With DFT-HSE06, we obtain for Na3Ba2CaSb2Bi (Amm2, No. 38) a density of 4.590 g/cm^3, an average nearest-neighbor distance ⟨dNN⟩ of 3.289 Å, an a of 4.971 Å, a lattice parameter b of 14.29 Å, a unit-cell parameter c of 8.518 Å and an average bond length from Ba to its 15 closest atoms of 3.915 Å.

Calculations on RhAg5Au3 (Imm2, No. 44) with DFT-r2SCAN yield a density of 13.44 g/cm^3, an average nearest-neighbor distance ⟨dNN⟩ of 2.835 Å, an a of 4.121 Å, a lattice parameter b of 8.595 Å, a unit-cell parameter c of 8.601 Å and an average bond length from Au to its 12 closest atoms of 2.882 Å.